First-principles data

[rSCAN] RhCoAl2 (space group Fm-3m): E_form = -0.83 eV per atom
[MACE-MPA-0 (machine-learned potential)] ZrGe (space group P6₃/mmc, hexagonal) (remark: doubtful: it relaxed to a cell whose proportions differ from the given one's by over 8%): volume = 20.5 Å^3/atom